Computed values

With LAK on r2SCAN geometries, we obtain for an O atom (bonded to 1 In, 1 Ga and 1 Zn at 1.84 to 2.05 Å) (the higher in coupling of 2 such) in amorphous InGaZnO$_{4}$ with a low mass density of 4.75 g cm⁻³ (quenched structure 5, no defects) (remark: such values missed their lab check; a learned potential made the glass) an electric quadrupole coupling constant C_Q of the O-17 nucleus of 5.17 MHz.